Simulation summary

## Ni6SbTe2 [I4mm]
r²SCAN results
heat of formation: -0.13 eV/atom

## CsO4TiTl3 [P1]
HSEsol results
heat of formation: -1.61 eV/atom

## CrAs [Pnma]
PBE results
heat of formation: -0.20 eV/atom

## CeCuSi2 [Cmcm]
r²SCAN results
heat of formation: -0.62 eV/atom

## Cu4S5W [F-43m]
r²SCANh results
heat of formation: -0.34 eV/atom

## AgNaP2S6 [F222]
HSE06 results
heat of formation: -0.39 eV/atom

## Ce2O6U [P-3m1]
r²SCAN results
heat of formation: -3.76 eV/atom

## MnO3Zn2 [P31m]
r²SCAN+U results
heat of formation: -1.79 eV/atom

## AlNi3Zn2 [P-3m1]
r²SCAN results
heat of formation: -0.39 eV/atom

## Cl6TaTe2 [C2/m]
r²SCAN+rVV10 results
heat of formation: -1.21 eV/atom

## Ga4Sc3Ti2 [P6_3/mcm]
PBE results
heat of formation: -0.49 eV/atom

## MnGaAs2 [I-42d]
r²SCAN results
heat of formation: -0.27 eV/atom